Simulation summary

- β-Si3N4(0001) with surface group densities of 6.0 nm⁻² (OH) and 6.0 nm⁻² (NH), reaction C4H12NOSi* + H* → C4H13NOSi at a full inhibitor layer of bis(dimethylamino)dimethylsilane (bound by SiMe2(NMe2)2 + H* → SiC4H12N* + C2H7N; 2.0 per nm²), surface cell area 1.50 nm²: transition-state theory on r²SCAN+rVV10 (remark: this method missed its lab check on layers' densities and losses; the adsorbed product is no minimum; the product isn't quite the equation's; the products lie above the transition state; the slab has a lower form) log10(r_net / s⁻¹) per site at 150 °C, competing reactions neglected -32.1, log10(r_net / s⁻¹) per site at 250 °C, competing reactions neglected -22.1, log10(r_net / s⁻¹) per site at 350 °C, competing reactions neglected -15.3, log10(r_net / s⁻¹) per site at 450 °C, competing reactions neglected -10.5
- OH-terminated amorphous SiO2 (4.1 OH nm⁻²), reaction Mo(CO)6 → Mo(CO)5* + CO at a full inhibitor layer of HCOOH (bound by HCOOH + OH* → CHO2* + H2O; 4.1 per nm²), A = 1.45 nm², P = 10 Pa: transition-state theory on ωB97M-V//r²SCAN+rVV10 (remark: not checked against measurements; an unconfirmed saddle; one patch of a glass that a learned potential made; the separated products may be too high; the slab has a lower form; with estimated vibrations) log10(r_net / s⁻¹) per site at 150 °C, competing reactions neglected -9.5, log10(r_net / s⁻¹) per site at 250 °C, competing reactions neglected -7.6, log10(r_net / s⁻¹) per site at 350 °C, competing reactions neglected -6.3
- bare Ru(0001), reaction [C5H14NSi]* + AlMe3 → Me* + [C5H14NSi]AlMe2* (AlMe3 = trimethylaluminium) at a full inhibitor layer of (dimethylamino)trimethylsilane (bound by SiMe3(NMe2) → SiC5H14N* + ½ H2; 1.9 per nm²), 1.57 nm² cell, gas at 10 Pa: transition-state theory on rev-vdW-DF2//r²SCAN+rVV10 (remark: not checked against measurements; an unconfirmed saddle; other bonds change too; with estimated vibrations) log10(r_net / s⁻¹) per site at 150 °C, competing reactions neglected -10.4, log10(r_net / s⁻¹) per site at 250 °C, competing reactions neglected -8.7, log10(r_net / s⁻¹) per site at 350 °C, competing reactions neglected -8.3